Within r²SCAN, CrFe2 in No. 164 is found to have an average volume per atom of 11.4 Å3/atom.
TlSc3Ta11C7S14 in No. 146 was studied in r²SCAN, where its average volume per atom equals 20.0 Å3/atom.
Li12Ag12Cu10Se3I32 in P2 was studied in r²SCAN+rVV10, where its average volume per atom equals 32.2 Å3/atom.
In5Al7N7 in No. 156 was studied in r²SCAN, where its average volume per atom equals 14.4 Å3/atom.
Within HSE06, SnGeSi6 in R3m is found to have an average volume per atom of 22.0 Å3/atom.
Within HSEsol, AgBiCu15Ga8Al7Te32 in No. 81 is found to have an average volume per atom of 27.3 Å3/atom.
Within r²SCAN+rVV10, MnIn14GeTe8Se16 in No. 1 is found to have an average volume per atom of 33.2 Å3/atom.
Within r²SCAN+rVV10, IrSbPS4Cl3 in No. 2 is found to have an average volume per atom of 25.5 Å3/atom.
Within r²SCAN, Cu2MgTe2 in P-3m1 is found to have an average volume per atom of 21.8 Å3/atom.
Er3Rh2Ge2Si in No. 63 was studied in r²SCAN, where its average volume per atom equals 19.2 Å3/atom.
ruthenium tetroxide (RuO4) in No. 217 was studied in r²SCAN, where its average volume per atom equals 17.9 Å3/atom.
MgCrN2 in No. 15 was studied in r²SCAN, where its average volume per atom equals 9.3 Å3/atom.
Ir3Cu3Ga8 in No. 221 was studied in r²SCAN, where its average volume per atom equals 15.0 Å3/atom.
Within r²SCAN, bismuth oxysulfide (Bi2O2S) in No. 58 is found to have an average volume per atom of 18.1 Å3/atom.
Within HSE06, Mg3Ru(SO4)4 in Cmcm is found to have an average volume per atom of 11.2 Å3/atom.
LiNb2S4 in No. 12 was studied in r²SCAN+rVV10, where its average volume per atom equals 17.9 Å3/atom.
Within r²SCAN+U, GdFe15InSi15O48 in No. 1 is found to have an average volume per atom of 11.2 Å3/atom.
TiGeF6 in No. 2 was studied in r²SCAN, where its average volume per atom equals 15.4 Å3/atom.
Within r²SCAN, Zr12Au4C9Bi6 in P-3 is found to have an average volume per atom of 18.5 Å3/atom.
Sr20Ag33 in Cm was studied in r²SCAN+rVV10, where its average volume per atom equals 27.6 Å3/atom.
Within r²SCAN, CoSbS3 in No. 62 is found to have an average volume per atom of 18.9 Å3/atom.
Within r²SCAN, Lu3Hf2N5 in No. 139 is found to have an average volume per atom of 12.4 Å3/atom.
Within r²SCAN, CsPaSc2As2Te2 in R-3m is found to have an average volume per atom of 28.6 Å3/atom.
Hf3Zr3Ni2 in Amm2 was studied in r²SCAN, where its average volume per atom equals 19.6 Å3/atom.